Compound & Space group & Method & Remark & Mixing energy relative to VCuAs and VReAs in the P4/nmm structure [meV per atom] \\
\hline
V$_2$ReCuAs$_2$ & Imma, orthorhombic & r²SCAN & doubtful: the cell and its end members may not have kept one structure & -46.53 \\